BaGaH5 (P21) by r2SCAN -> mean onsite force constant of the barium atoms 71 N/m, mean onsite force constant of the gallium atoms 277 N/m, mean onsite force constant of the hydrogen atoms 74 N/m
Ba4BiAsO (I4mm) by r²SCAN+rVV10 -> mean onsite force constant of the barium atoms 61 N/m, mean onsite force constant of the bismuth atoms 52 N/m, mean onsite force constant of the arsenic atoms 49 N/m, mean onsite force constant of the oxygen atoms 77 N/m
Co2(OH)3Cl (C2/m) by r²SCAN+U -> mean onsite force constant of the cobalt atoms 174 N/m, mean onsite force constant of the oxygen atoms 400 N/m, mean onsite force constant of the hydrogen atoms 280 N/m, mean onsite force constant of the chlorine atoms 60 N/m
Ge-I by r2SCAN -> mean onsite force constant of the germanium atoms 186 N/m
olivine-type Mg2GeSe4 by r2SCAN -> mean onsite force constant of the magnesium atoms 66 N/m, mean onsite force constant of the germanium atoms 222 N/m, mean onsite force constant of the selenium atoms 115 N/m
LuY7O12 (I212121) by r2SCAN -> mean onsite force constant of the lutetium atoms 252 N/m, mean onsite force constant of the yttrium atoms 249 N/m, mean onsite force constant of the oxygen atoms 166 N/m
TiSn(PO4)2 (P21/m) by r2SCAN -> mean onsite force constant of the titanium atoms 382 N/m, mean onsite force constant of the tin atoms 144 N/m, mean onsite force constant of the phosphorus atoms 963 N/m, mean onsite force constant of the oxygen atoms 336 N/m
NaTiVS4 (Cm) by r2SCAN -> mean onsite force constant of the sodium atoms 31 N/m, mean onsite force constant of the titanium atoms 121 N/m, mean onsite force constant of the vanadium atoms 133 N/m, mean onsite force constant of the sulfur atoms 129 N/m
AlZr3N2 (P63/mmc) by r2SCAN -> mean onsite force constant of the aluminum atoms 88 N/m, mean onsite force constant of the zirconium atoms 222 N/m, mean onsite force constant of the nitrogen atoms 191 N/m
L12 Cu3Au (Pm-3m) by r2SCAN -> mean onsite force constant of the copper atoms 96 N/m, mean onsite force constant of the gold atoms 162 N/m
Sr5As4 (Cmce) by r²SCAN+rVV10 -> mean onsite force constant of the strontium atoms 69 N/m, mean onsite force constant of the arsenic atoms 80 N/m
SrVTeO6 (P-31c) by r2SCAN -> mean onsite force constant of the strontium atoms 88 N/m, mean onsite force constant of the vanadium atoms 381 N/m, mean onsite force constant of the tellurium atoms 706 N/m, mean onsite force constant of the oxygen atoms 222 N/m
Ca3SiO5 (P63mc) by r2SCAN -> mean onsite force constant of the calcium atoms 145 N/m, mean onsite force constant of the silicon atoms 718 N/m, mean onsite force constant of the oxygen atoms 237 N/m
CaSnTeO6 (P312) by r2SCAN -> mean onsite force constant of the calcium atoms 104 N/m, mean onsite force constant of the tin atoms 455 N/m, mean onsite force constant of the tellurium atoms 753 N/m, mean onsite force constant of the oxygen atoms 236 N/m
orthorhombic perovskite SrHfO3 (Pnma) by r2SCAN -> mean onsite force constant of the strontium atoms 106 N/m, mean onsite force constant of the hafnium atoms 380 N/m, mean onsite force constant of the oxygen atoms 181 N/m
cubic perovskite KZnF3 by r2SCAN -> mean onsite force constant of the potassium atoms 41 N/m, mean onsite force constant of the zinc atoms 185 N/m, mean onsite force constant of the fluorine atoms 88 N/m